Calculated properties

With PBEsol, we obtain for Si: silicon with 4 C added, structure 65c8a6 an E − E_initial of -6.32 eV.